{"compound": "amorphous arsenic-tellurium-selenium (9 at.% As, 40 at.% Te and 51 at.% Se)", "method": "r²SCAN+rVV10", "remark": "a learned potential made the glass", "density [g/cm³]": 5.00}
{"compound": "a-Hf16.7Zr10.5Ba9.1O63.6", "method": "r²SCAN+rVV10", "remark": "a learned potential made the glass", "mean Born charge (Ba) [e]": 2.81, "mean Born charge (Hf) [e]": 4.72, "mean Born charge (O) [e]": -2.44, "mean Born charge (Zr) [e]": 4.75}
{"compound": "a-Si35.8Ca5.4O22.3N36.5", "method": "r²SCAN+rVV10", "remark": "a learned potential made the glass", "density [g/cm³]": 2.894, "Young's modulus [GPa]": 162.708, "mean coordination of the cations": 4.329, "mean bond length [Å]": 1.867, "formation energy [eV/atom]": -1.798}
{"compound": "amorphous Ni58Zr35Si7", "method": "DFT (r2SCAN)", "remark": "a learned potential made the glass; this method failed its lab check", "total thermal conductivity (100 K) [W/(m K)]": 1.91, "total thermal conductivity (150 K) [W/(m K)]": 2.70, "total thermal conductivity (200 K) [W/(m K)]": 3.43, "total thermal conductivity (250 K) [W/(m K)]": 4.15, "total thermal conductivity (400 K) [W/(m K)]": 6.26, "total thermal conductivity (500 K) [W/(m K)]": 7.66}
{"compound": "a-Si26.4Al7Ca5.4O45.9N15.3", "method": "r²SCAN+rVV10", "remark": "a learned potential made the glass", "electronic dielectric constant": 2.86, "static dielectric constant": 7.19}
{"compound": "glassy Hf0.54Al0.46O0.708N0.708", "method": "r²SCAN+rVV10", "remark": "a learned potential made the glass", "Cahill-Pohl minimum thermal conductivity at 300 K [W/(m K)]": 1.1, "Cahill-Pohl minimum thermal conductivity at high temperature [W/(m K)]": 1.2, "longitudinal speed of sound [km/s]": 5.67, "transverse speed of sound [km/s]": 2.98}
{"compound": "a-Si0.217C0.783:H (8 at.% H, 2.715 g/cm3)", "method": "r²SCAN+rVV10", "remark": "a learned potential made the glass", "harmonic heat capacity (100 K) [J/(g K)]": 0.150, "harmonic heat capacity (150 K) [J/(g K)]": 0.304, "harmonic heat capacity (200 K) [J/(g K)]": 0.463, "harmonic heat capacity (250 K) [J/(g K)]": 0.615, "harmonic heat capacity (300 K) [J/(g K)]": 0.754, "harmonic heat capacity (400 K) [J/(g K)]": 0.983}
{"compound": "a-C:H (5 at.% H, 2.440 g/cm3)", "method": "r²SCAN+rVV10", "remark": "a learned potential made the glass; this method failed its lab check; its conductivities tend to be low", "Allen-Feldman thermal conductivity (100 K) [W/(m K)]": 0.472, "Allen-Feldman thermal conductivity (150 K) [W/(m K)]": 0.869, "Allen-Feldman thermal conductivity (200 K) [W/(m K)]": 1.26, "Allen-Feldman thermal conductivity (250 K) [W/(m K)]": 1.62, "Allen-Feldman thermal conductivity (400 K) [W/(m K)]": 2.39, "Allen-Feldman thermal conductivity (500 K) [W/(m K)]": 2.71}